Simulation summary

formula, case, functional, remark, result
amorphous Al2O3 with 7.2 OH per 100 Å² of surface, "reaction [C8H17S]* + MoCl5 → Cl* + [C8H17S]MoCl4 at a full inhibitor layer of 1-octanethiol (bound by OctSH + OH* → C8H17S* + H2O; 4.5 per nm²), less one molecule per cell,, 1.11 nm² cell, gas at 10 Pa", transition-state theory on r²SCAN+rVV10, "not checked against measurements; from a constrained structure, not a true saddle; one patch of a glass that a learned potential made; the slab has a lower form; the true top may be higher; with estimated vibrations", "Arrhenius activation energy referenced to the adsorbed state at 400 °C 0.73 eV; lg(A/s⁻¹) for the forward reaction of the adsorbed reactant, T = 400 °C 13.2; base-10 logarithm of the unimolecular rate constant from the adsorbed state in s⁻¹ at 400 °C 7.8; log10 of the reactive uptake coefficient at 400 °C -2.0"
a-Si3N4 with an areal density of 4.3 per nm² for NH2 and 4.3 per nm² for NH, "reaction N-H* + Ti(NMe2)4 → N-Ti(NMe2)3* + HNMe2 (Ti(NMe2)4 = tetrakis(dimethylamido)titanium) at a full inhibitor layer of acetylacetone (enol) (bound by Hacac + NH2* → C5H7O2* + NH3; 3.4 per nm²), less one molecule per cell,, 1.16 nm² cell, gas at 10 Pa", transition-state theory on ωB97M-V//r²SCAN+rVV10, "not checked against measurements; a higher saddle may lie on the way; from a constrained structure, not a true saddle; its edge-sharing tetrahedra may be unusually reactive; one patch of a glass that a learned potential made; the slab has a lower form; with estimated vibrations", Arrhenius activation energy referenced to the adsorbed state at 250 °C 2.50 eV; base-10 logarithm of the unimolecular rate constant from the adsorbed state in s⁻¹ at 250 °C -11.0; log10 of the back-reaction rate constant in s⁻¹ at 250 °C 8.9; log10 of the reactive uptake coefficient at 250 °C -26.1
amorphous SiO2 with 4.1 OH per 100 Å² of surface, "reaction O-H* + MoO2Cl2 → O-MoO2Cl* + HCl at a full inhibitor layer of aniline (bound by aniline + OH* → C6H6N* + H2O; 3.4 per nm²), 1.45 nm² cell, gas at 10 Pa", transition-state theory on HSE06-D3(BJ)//r²SCAN+rVV10, not checked against measurements; one patch of a glass that a learned potential made; the slab has a lower form; with estimated vibrations, Arrhenius activation energy referenced to the adsorbed state at 400 °C 1.82 eV; base-10 logarithm of the unimolecular rate constant from the adsorbed state in s⁻¹ at 400 °C -1.3; log10 of the back-reaction rate constant in s⁻¹ at 400 °C 2.9; log10 of the reactive uptake coefficient at 400 °C -13.6
bare TiN(100) slab, "reaction Mo(NtBu)2(NMe2)2 → Mo(NtBu)2(NMe2)* + NMe2* (Mo(NtBu)2(NMe2)2 = bis(tert-butylimido)bis(dimethylamido)molybdenum) at a full inhibitor layer of 3-hexyne (bound by hexyne → C6H9* + ½ H2; 2.8 per nm²), 1.78 nm² cell, gas at 10 Pa", transition-state theory on r²SCAN+rVV10, "not checked against measurements; an unconfirmed saddle; its electronic state is in doubt; the inhibitors move aside, over an unknown barrier; with estimated vibrations", "Arrhenius activation energy referenced to the adsorbed state at 250 °C 2.14 eV; lg(A/s⁻¹) for the forward reaction of the adsorbed reactant, T = 250 °C 8.6; base-10 logarithm of the unimolecular rate constant from the adsorbed state in s⁻¹ at 250 °C -12.0; base-10 logarithm of the per-site forward rate in s⁻¹ at 250 °C, assuming no reverse reaction -21.2"